First-principles data

| crystal | theory | remark | result |
|---|---|---|---|
| Sr0.5Pb0.5Sn0.5Ti0.5O3/BaxSr1−xTiO3 (x = 0.5) heterojunction on a (001) K0.5Ag0.5NbO3 substrate | a dielectric-dependent hybrid+SOC | - | VBO (Sr0.5Pb0.5Sn0.5Ti0.5O3 − Ba0.5Sr0.5TiO3) 0.455 eV; theoretical band gap E_g of Sr0.5Pb0.5Sn0.5Ti0.5O3 3.84 eV; theoretical band gap E_g of Ba0.5Sr0.5TiO3 3.27 eV |
| β-Ga2O3/β-(AlxGa1−x)2O3 (x = 0.625) heterojunction on a (010) β-Al1.25Ga0.75O3 substrate | a dielectric-dependent hybrid+SOC | this method failed a lab check: barrier for holes | VBO (β-Ga2O3 − β-Al1.25Ga0.75O3) 0.0649 eV |